First-principles data

Crystal & Space group & System & Method & Remark & Result \\
\hline
gaseous Nb(O)H3 & - & name: trihydridooxoniobium & PBE0-D3(BJ)//ωB97X-D3(BJ) & not checked against measurements & ionisation energy (vertical) 11.45 eV; adiabatic ionization energy (rearranged cation) 8.26 eV; vertical first electron affinity 1.11 eV; adiabatic EA 1.54 eV; negative-ion vertical detachment energy 1.86 eV \\
the gas-phase dissociation Ga(NMe2)3 → Ga(NMe2)2 + NMe2 & - & - & PBE0-D3(BJ)//ωB97X-D3(BJ) & not checked against measurements & bond dissociation energy at 0 K 3.00 eV \\
Ir & Fm-3m & step along [010] on the (100) surface, unreconstructed, one layer high & r²SCAN+rVV10 on rescaled PBEsol geometries & this method missed its lab check; not converged with the slab's thickness or the k-mesh & ratio of this step's formation energy per unit length to that of the step along [011] 1.75 \\
gaseous HOF⁺ & - & doublet, cation of: hypofluorous acid & ωB97X-D3(BJ) & - & E_ZPE 0.370 eV \\
dissociation of adsorbed CH₂CHCO into adsorbed CHCHCO and H on Ru(0001) & - & - & rev-vdW-DF2 & - & length of the breaking C-H bond in the transition state 1.56 Å; magnitude of the imaginary frequency at the transition state in the rigid-slab approximation 804 cm⁻¹; net atomic Bader charges summed over the adsorbate in the transition state -0.89 e; ZPE difference between transition state and initial state -0.12 eV \\
one platinum atom incorporated substitutionally on the silicon sublattice of TiSi₂ (C54 phase) 4.6 Å below the Si/Ti-terminated (131) surface & - & lattice constants ordered a < b < c & RPBE on rescaled rev-vdW-DF2 geometries & the same calculation in rev-vdW-DF2 missed its lab check on pure metals & Pt-for-Si substitution energy vs. solid platinum and silicon 0.68 eV \\
bare W(100) surface & - & one impact of a neutral 8 eV He atom, normal incidence, impact parameters 0.90 Å to top-layer W and 1.31 Å to W at depth 1.5 Å, slab at 0 K, depth measured from the topmost host atom, positive inward & r²SCAN molecular dynamics & one trajectory, not a mean & PE gain (t = 19.8 fs) 2.65 eV; PE gain (t = 23.9 fs) 1.61 eV; PE gain (t = 31.1 fs) 0.56 eV; PE gain (t = 38.1 fs) 0.36 eV; PE gain (t = 44.9 fs) 0.20 eV; PE gain (t = 51.8 fs) 0.17 eV \\
low quartz (SiO₂) & - & Si-site Ir, dopant-favourable growth limit, (Δμ_Ir, Δμ_Si) = (-0.66, -6.86) eV with respect to the elements & r²SCAN with HSE06 band edges & not converged with the cell's size; an unsure finite-size correction; not checked against measurements & defect formation energy at the valence band maximum (q = +2) 1.14 eV; defect formation energy at the valence band maximum (q = -2) 15.12 eV; defect formation energy at the valence band maximum (q = -3) 22.23 eV; defect formation energy at the valence band maximum (q = -4) 29.51 eV \\
formation of dissolved [Mg(SO₄)(H₂O)₅] from [Mg(H₂O)₆]²⁺ and SO₄²⁻ in water with release of H₂O & - & ligand, in any protonation state: sulfate & r²SCAN-D4/SMD//B3LYP-D4 with no outer waters & the same calculation in ωB97M-V/SMD missed its lab check; the method's mean absolute error on like measurements is 8.8 log units & decadic logarithm of the complexation constant at 25 °C 9.6 \\
non-crystalline In-Ga oxide of metal composition In:Ga = 3:1 & - & O atom (bonded to 4 In; 3.48 Å from the defect) at interstitial H (charge -1; as H on metal; nearest metals In at 1.8 Å, In at 2.0 Å, Ga at 3.3 Å, Ga at 3.4 Å and Ga at 3.5 Å) & r2SCAN meta-GGA & not checked against measurements; a learned potential made the glass; usually not the lowest form at this charge; includes a lasting rearrangement of the glass; without the cell's charged background, about 0.2 eV higher per unit of positive charge; with the core hole its sign may differ & initial-state oxygen 1s core-electron binding energy minus its mean value in the film without defects -0.24 eV; initial-state O 1s core-level shift (CLS) from the same atom's binding energy in the pristine structure -0.01 eV \\
α-quartz GeO2 & P3121 & vacancy of O next to a vacancy of O, charge -1, spin 1/2, about C2 symmetry, nucleus: O with 2 Ge at 1.71 to 1.83 Å, 1.83 Å from the atom with the most spin, mean of 2 alike & PBEsol on HSE06 geometries & - & ¹⁷O hyperfine coupling (Axx + Ayy + Azz)/3 1.11 MHz; anisotropic part b of the ¹⁷O hyperfine interaction (A∥ = a_iso + 2b) -3.97 MHz; CQ(¹⁷O) -7.20 MHz; spin density integrated over the atom's Voronoi cell 0.023 electrons \\
Ga + As system (two neutral atoms in free space) & - & lowest of the calculated electronic states & scalar-relativistic r²SCAN & - & HOMO level at 0.25 Å separation -1.71 eV; HOMO level at 0.3 Å separation -2.99 eV; HOMO level at 0.35 Å separation -5.48 eV; HOMO level at 0.4 Å separation -4.37 eV; HOMO level at 0.45 Å separation -3.76 eV; HOMO level at 0.5 Å separation -2.26 eV \\
a shorted capacitor of polar (Pca21) Hf0.5Zr0.5O2 (001) between Mo(110) electrodes & - & 8 cation planes thick, ordered alloy, bcc Mo strained to fit the film, abrupt single-domain model, polarization counted from cubic fluorite, polarized from bottom to top, with one O vacancy between cation planes 7 and 8 from the bottom, on a site that is fourfold in the bulk, one per 79 Å², neutral cell & PBEsol with a finer k-mesh on r²SCAN+rVV10 geometries & not checked against measurements & uncorrected E_vac relative to O₂ at 0 K 5.54 eV \\
a free-standing (-101) film of 8 cation layers cut from monoclinic (P21/c) HfO2 & - & at -1.5% biaxial strain, bare & one-shot HSE06 on r²SCAN+rVV10 orbitals and geometries & not checked against measurements; the k-mesh can miss a band edge & bulk-referenced electron affinity (average of the two surfaces) 2.00 eV \\
gas-phase dissociative electron attachment e⁻ + AlMe2Et → AlMeEt⁻ + CH3 & - & - & ωB97M-V//ωB97X-D3(BJ) & not checked against measurements & thermodynamic threshold (T = 0 K) 2.64 eV \\
an O vacancy near the interface of amorphous HfO2 on amorphous InGaZnO4 & - & 0.1 Å into the amorphous InGaZnO4 from interface 2, total charge +1, reaction: H in the O vacancy → the vacancy + H on a nearby anion & r²SCAN + transition-state theory with a kT/h prefactor & one path at one site in one model; an end point may not be fully relaxed; not checked against measurements & log10(kf/s⁻¹) with zero-point energy correction at 125 °C -2.7; log10(kf/s⁻¹) with zero-point energy correction at 400 °C 3.9 \\
TiAl & No. 123 & C in an interstitial position, in equilibrium with CH₄ and H₂ at 1 bar each, compound phases excluded & RPBE on rescaled r²SCAN geometries & not checked against measurements; run without spin, though r2SCAN would give the crystal moments; beyond the dilute limit, so only a formal value & base-10 logarithm of the solid solubility of carbon at 100 °C in atoms per matrix atom -0.6; base-10 logarithm of the solid solubility of carbon at 400 °C in atoms per matrix atom 1.8; base-10 logarithm of the solid solubility of carbon at 800 °C in atoms per matrix atom 3.2 \\
bismuth-doped silicon (Fd-3m) with a substitutional dopant concentration of 7.7×10²⁰ cm⁻³ (1.56 at.%) & - & periodically doped with neutral impurities, r2SCAN cell parameters from before doping & r2SCAN meta-GGA & - & mean normal strain (εxx + εyy + εzz)/3 on freeing the cell 0.354 %; relative change in lattice parameter per unit dopant concentration 4.56 Å³ \\
NH₂/NH-terminated β-Si₃N₄(0001) with 6.0 NH₂ nm⁻² and 6.0 NH nm⁻² & - & N atom (in Cl2H3HfN2; bonded to H, N and Hf) of the adsorbed product of the step N-HfCl3* + N2H4 → N-HfCl2(NHNH2)* + HCl (earlier: HfCl4 binds at N-H and loses Cl as HCl), surface concentration Γ = 0.67 nm⁻² & PBEsol ΔSCF on r²SCAN+rVV10 geometries & not checked against measurements; the product may have lower forms & N 1s core-level shift (CLS) from the line of N with bonds to 2 H and to N in gas-phase N₂H₄ -3.67 eV \\
the reaction HN(CH3)2* → N(CH3)2* + H* on Si-terminated HfSi(210) (axes b < c < a) & - & - & rev-vdW-DF2 & not checked against measurements & ΔEr (each adsorbed species calculated separately) 0.41 eV \\
InGaZnO₄ & No. 10 & complex formed by In-site W and the In vacancy, Ga and Zn ordered in rows, charge +1, spin 1/2, on the In site with 6 O at a mean 2.19 Å and the In site with 6 O at a mean 2.19 Å, about C1 symmetry, nucleus: Ga with 5 O at 1.87 to 2.16 Å, 4.78 Å from the atom with the most spin & HSE06 hybrid DFT & the isotropic part lacks core polarization & ⁶⁹Ga principal hyperfine coupling constant (smallest in magnitude) -2.87 MHz; ⁶⁹Ga principal hyperfine coupling constant (second largest in magnitude) -3.49 MHz; largest-magnitude principal value of the ⁶⁹Ga hyperfine tensor -3.55 MHz \\
[Ta(C₄H₄O₅)(OH)₃(H₂O)] (solvent: water) & - & distorted octahedral, singlet, ligand bound by 1 alcohol O and 1 carboxyl O, protonated at carboxyl O; ligand, in any protonation state: L-malate & B3LYP-D4/C-PCM with no outer waters & - & bond length from Ta to the ligand's alcohol O 1.953 Å; bond distance between the tantalum centre and the carboxyl O donor atom 2.121 Å; shortest tantalum–hydroxide bond length 1.914 Å; largest Ta–O(hydroxido) bond distance 1.934 Å; Ta–OH2 bond length 2.292 Å \\
Hf₀.₅Zr₀.₅O₂, tetragonal, S.G. P42/nmc, cation sites 6.25% Y and 6.25% Ta & - & Hf₁₄Zr₁₄Y₂Ta₂O₆₄ SQS supercell, one configuration, matched to the polar phase's (001) plane at 0% biaxial strain, own lowest-energy orientation & GGA-PBEsol & the same calculation in r2SCAN+rVV10 missed its lab check; linear only in small fields & average clamped static dielectric constant 70.2; out-of-plane static permittivity at fixed strain, fourfold axis in plane 104.7; smallest principal static relative permittivity, strain-clamped 20.6; intermediate principal clamped static permittivity ε^S 78.6; highest principal static relative permittivity at constant strain 111.4 \\
amorphous In-Ga-Zn oxide (In:Ga:Zn = 1:3:6) & - & O atom (neighbours Ga at 1.86 Å (which has 3 O), Ga at 1.90 Å (4 O), Zn at 2.15 Å (5 O), Zn at 2.22 Å (4 O); 2.67 Å from the defect) at an O vacancy (charge +1; the missing O was bonded to 1 In, 1 Ga and 2 Zn; nearest metals Ga at 1.9 Å, Zn at 2.0 Å, Zn at 2.3 Å, In at 2.8 Å and Ga at 3.5 Å) & r2SCAN meta-GGA & a learned potential made the glass; this form is never the stable one in HSE06 & s-orbital spin population in the atom's PAW sphere 0.008 electrons; α minus β p-electron population in the atom's PAW sphere 0.071 electrons \\